DFT results

compound & symmetry & case & method & remark & result \\
\hline
CoPdNi$_{2}$ & P4/mmm, #123 & - & HISS & doubtful: it relaxed to a cell whose proportions differ from the given one's by over 8% & volume 13.1 Å³/atom \\
TiCuGe & P$\bar{6}$2m, #189 & - & DFT-HSE06 & doubtful: it includes the strain energy of another functional's geometry & energy of formation -0.42 eV/atom \\
Nb5Fe & Cmmm & - & DFT-r2SCAN & - & volume 16.6 Å³/atom \\
ScRh$_{2}$NiB & P4/mmm, #123 & (110) plane strained biaxially by +3% & TPSS & - & density of states within about 0.2 eV of the Fermi level 0.067 states/eV per atom \\
Sn3GeSe8 & C2 & - & PBEsol+D3(BJ) & - & mean electron mass 0.17 m_e \\
Al$_{2}$Ge$_{2}$O$_{7}$ & C2/m, #12 & - & DFT-r2SCAN & - & mean distance from the Al site to its 6 nearest neighbours 1.959 Å \\
BeO & P6$_{3}$/m, #176 & - & TPSS & doubtful: it includes the strain energy of another functional's geometry & energy relative to the P42/mnm structure 51.12 meV/atom \\
CdMg$_{4}$S$_{4}$Se & I$\bar{4}$m2, #119 & (110) plane strained biaxially by -1.5% & DFT-PBEsol & - & static permittivity 7.3 \\
TiSi & P2$_{1}$/m, #11 & - & AM05 & - & density of states within about 0.4 eV of the Fermi level 0.473 states/eV per atom \\
ZnHgGe$_{2}$O$_{6}$ & R3, #146 & - & DFT-PBEsol & - & bulk modulus 190 GPa \\
TaSnSe$_{2}$ & P$\bar{6}$m2, #187 & - & DFT-PBEsol & - & volume 22.9 Å³/atom \\
Rb3K2I5 & Immm & - & DFT-PBEsol & without LO-TO splitting & top optical phonon 149 cm-1 \\